substitutional Se on the Si site with added H near the SiO₂/Si(001) interface (3.7 Å into the Si from interface 1) was studied in r2SCAN meta-GGA (remark: one site in one model; one charge is only metastable; the same calculation in HSE06 missed its lab check), where its E(+1/0) − EV, with EV of Si equals 0.87 eV and its E(0/-1) − EV, with EV of Si equals 1.07 eV.